Simulation summary

formula & system & functional & remark & Hf 4f7/2 core ionization energy (relative to the vacuum level of the surface with no adsorbate, calibrated using one experimental peak) [eV] \\
\hline
bare monoclinic HfO2(-111) & surface Hf atom (bonded to 6 O, and to N of the adsorbate; 1.1 Å below the adsorbate-free surface's top heavy atom) beside intact adsorbed SiMe2(NMe2)2, coverage 0.76 per nm² & r²SCAN ΔSCF on r²SCAN+rVV10 geometries & its lab check passed, but had no case like this; its calibration, in a metal, may not carry over; at best metastable, as a reacted form is lower; less sure for a transition metal in a compound & 21.76 \\